HSEsol gives a thin (110)-oriented layer of PdCuZnAl (about 11 Å thick) an E$_{vac}$ − E$_F$ of 4.9 eV.
DFT-HSE06 predicts that the (010) surface of AgGe$_2$As$_3$ in Cc (6.1 Å film) has an E$_{vac}$ − E$_F$ of 5.0 eV.
DFT-PBEsol predicts that the (010) surface of ZrTi$_2$WN$_2$ in Amm2 (3.5 Å film) has an E$_{vac}$ − E$_F$ of 3.6 eV.
r2SCAN+rVV10 predicts that the (110) surface of SnTe$_3$ in P4/mmm (18.9 Å film) (remark: doubtful) has an E$_{vac}$ − E$_F$ of 4.5 eV.
DFT-PBEsol gives the (0001) surface of Fe2Co3 in R-3m (4.0 Å film) an E$_{vac}$ − E$_F$ of 4.4 eV.
r2SCAN+rVV10 gives the (110) surface of Ru$_3$Ir$_2$NiAl$_2$ in P4/mmm (5.8 Å film) an E$_{vac}$ − E$_F$ of 5.1 eV.
DFT-r2SCAN gives the (10$\bar{1}$0) surface of iron diboride in P6$_3$/mmc (4.8 Å film) an E$_{vac}$ − E$_F$ of 4.4 eV.
DFT (LDA) predicts that the (010) surface of WAlO$_4$ in Cmmm (10.0 Å film) has an E$_{vac}$ − E$_F$ of 5.5 eV.
r2SCAN+SOC gives the (110) surface of ordered Mg$_{0.5}$Zn$_{0.5}$Hf$_{0.5}$Zr$_{0.5}$ in P4mm (4.4 Å film) an E$_{vac}$ − E$_F$ of 3.7 eV.
DFT-r2SCAN gives the (10$\bar{1}$0) surface of Ba$_2$Pt$_3$Zn$_6$ in P$\bar{6}$2m (13.5 Å film) an E$_{vac}$ − E$_F$ of 2.8 eV.
DFT-HSE06 predicts that the (11$\bar{2}$0) surface of Ti$_4$AlSnC$_2$ in P$\bar{6}$m2 (4.6 Å film) has an E$_{vac}$ − E$_F$ of 3.6 eV.
DFT (LDA) gives a neutral Sb vacancy defect (site 2 of 2) in a sheet of antimony(III) sulfide (30-atom cell) an E$_{vac}$ − E$_F$ of 5.5 eV.